LDA run on Sr₂HfTiO₆ [Amm2], -2% biaxial strain in the (001) plane (remark: doubtful) finished: electron effective mass = 2.07 m_0
PW91 run on MoSe2, sheet finished: electron effective mass = 0.54 m_0
r2SCAN run on LaLuTaNbO8 [P2], +2% biaxial strain in the (010) plane, other dimensions held finished: electron effective mass = 2.63 m_0
GLLB-SC run on ZnCd2Se2Te [P3m1] finished: electron effective mass = 0.09 m_0